Calculated properties

The (10-11) surface of Ni (R-3m) (10.5 Å film) was studied in GGA-PBEsol, where its electronic density of states near the Fermi level (within about 0.2 eV) equals 1.808 states/eV per atom, its spin polarisation near the Fermi level equals -81.56 % and its largest on-site spin moment equals 0.725 μ_B.